Simulation summary

Ca$_2$Cu$_4$SeO$_3$ (Cm, monoclinic); GGA-PBEsol; bulk modulus B$_0$: 87 GPa
BaCdS2O8 (R-3), on the lattice of BaMgS2O8; r²SCAN; static dielectric constant κ: 7.4
MgSc$_4$Zr intermetallic (P4/mmm, tetragonal); rMS-RPBEl; electronic DOS in a window of about ±0.2 eV centered on the Fermi energy: 1.440 states/eV per atom
wurtzite silicon carbide, -0.75% (11$\bar{2}$0) biaxial strain; HSE06+BSE; refractive index at 589 nm including excitonic effects: 2.723 [observed: unstrained SiC (2H, P63mc): refractive index 2.6686 (at 500 nm)]
Na3LiSe2 (P-4m2); GGA-PBEsol; bulk modulus B$_0$: 27 GPa
Sr$_2$CaLaIr intermetallic (P4/mmm, tetragonal); GGA-PBEsol; intrinsic resistivity at 300 K: 29.9 μΩ·cm
Sc$_2$SbSe (R$\bar{3}$m, rhombohedral); GGA-PBEsol; formation energy from the elements: -1.33 eV atom⁻¹
BaAl$_2$AgGe (barium aluminum silver germanide) (I4mm, tetragonal); PET-MAD-S 1.6 (machine-learned potential); G$_H$: 40.08 GPa; modulus of elasticity (Hill average): 97.41 GPa; second-order elastic constant C$_{11}$: 106.7 GPa; second-order elastic constant C$_{12}$: 31.12 GPa; second-order elastic constant C$_{13}$: 37.82 GPa; second-order elastic constant C$_{33}$: 87.04 GPa
Ca3SeC3 (Cmmm); PBEsol+D4; bulk modulus B$_0$: 61 GPa
LaNi$_4$In intermetallic (F$\bar{4}$3m, cubic); GGA-PBEsol; electronic DOS in a window of about ±0.2 eV centered on the Fermi energy: 0.571 states/eV per atom; G$_H$: 44.86 GPa; modulus of elasticity (Hill average): 121.3 GPa; second-order elastic constant C$_{11}$: 182.2 GPa; second-order elastic constant C$_{12}$: 113.9 GPa; second-order elastic constant C$_{44}$: 53.86 GPa
CsRbAlGaS4 (C2); GGA-PBEsol; static dielectric constant κ: 9.2
Mo$_2$N (dimolybdenum nitride) (R$\bar{3}$m, rhombohedral); TPSS; electronic DOS in a window of about ±0.2 eV centered on the Fermi energy: 0.570 states/eV per atom; average Fermi velocity: 3.940 10⁵ m/s
K2TiF6 (Fm-3m); r²SCAN; formation energy from the elements: -3.51 eV atom⁻¹
Pd$_2$AgSn intermetallic (P4/mmm, tetragonal); r²SCAN; volume per atom: 17.0 Å3/atom
CsYHgBr$_6$ (cesium yttrium mercury bromide) (P312, trigonal), P = 1 GPa; rMS-RPBEl; calculated E$_g$: 2.34 eV
Mg$_3$CuAl$_3$Si$_2$ (magnesium copper aluminum silicide) (P$\bar{6}$2m, hexagonal); DFT-LDA; volume per atom: 16.4 Å3/atom
LaLuH$_4$ (lanthanum lutetium hydride) (P4/mmm, tetragonal), 1/1 SL; PET-OMat-S (machine-learned potential); formation energy from the elements: -0.66 eV atom⁻¹
PrSF (P4/nmm, tetragonal); B1WC; net magnetic moment μ: 0.67 μ_B/atom
B1 hafnium nitride, +2% (111) biaxial strain; r2SCAN+D3(BJ)-ATM+SOC; ρλ figure of merit for basal-plane transport: 6.972 10⁻¹⁶ Ω m²; ρλ along the c-axis: 7.002 10⁻¹⁶ Ω m²; elastic strain energy: 13.72 meV/atom; average of the two in-plane principal stresses (tension taken as positive): 9.481 GPa
FrOsF$_6$ (francium osmium fluoride) (R$\bar{3}$m, rhombohedral), -1% (10$\bar{1}$0) biaxial strain; r²SCAN; net magnetic moment μ: 0.38 μ_B/atom
La$_3$Zn$_2$ intermetallic (I4/mmm, tetragonal); HSE; calculated E$_g$: 0.00 eV
ZrRuAl2 (F-43m); r²SCAN; volume per atom: 15.9 Å3/atom
Cd3HgSb4As2P2 (Cm); GGA-PBEsol; electronic DOS in a window of about ±0.4 eV centered on the Fermi energy: 0.377 states/eV per atom; G$_H$: 15.30 GPa; modulus of elasticity (Hill average): 41.01 GPa; frequency of the highest optical mode at Γ in the computed cell: 234.8 cm⁻¹; alloy formation enthalpy from the R3m parent compounds Cd$_3$HgSb$_4$As$_4$ and Cd$_3$HgSb$_4$P$_4$: 3.858 meV/atom; Poisson's ratio ν$_H$ in the Hill approximation: 0.340
Ba$_2$Cu intermetallic (Amm2, orthorhombic); HISS; calculated E$_g$: 0.00 eV
K2AlH5 (P4/mmm); GGA-PBEsol; formation energy from the elements: -0.26 eV atom⁻¹
Na$_2$LiAg$_3$C$_6$ (sodium lithium silver carbide) (R32, rhombohedral); BLYP; volume per atom: 21.6 Å3/atom
ordered CdS$_{0.25}$Se$_{0.75}$ (Pm, monoclinic); HSE; volume per atom: 28.1 Å3/atom
HfIr2Si2 (I4/mmm); r²SCAN; lowest optical phonon frequency at Γ (imaginary shown as negative): 76.32 cm⁻¹
Zn2BiS (R-3m); r²SCAN; volume per atom: 20.3 Å3/atom
LiBiOSe (P4/nmm), -2.25% biaxial strain in the (001) plane; SevenNet-l3i5+D3(BJ) (machine-learned potential); elastic strain energy: 8.179 meV/atom; average of the two in-plane principal stresses (tension taken as positive): -3.388 GPa
ordered Cs$_{0.5}$Rb$_{0.5}$MgSb (P4mm, tetragonal); GGA-PBEsol; volume per atom: 34.4 Å3/atom
Y$_2$PdNiAl$_4$ intermetallic (Amm2, orthorhombic); r²SCAN; volume per atom: 18.5 Å3/atom